Within PBE+D3, Ga3AlS6 (010) (space group Cm) (slab thickness = 5.5 Å) (remark: doubtful: it includes the strain energy of another functional's geometry) is found to have a γ_surf of 0.41 J/m2. Within DFT (PBEsol), FeCo (11-20) (space group P-6m2) (slab thickness = 4.8 Å) (remark: doubtful) is found to have a γ_surf of 3.80 J/m2.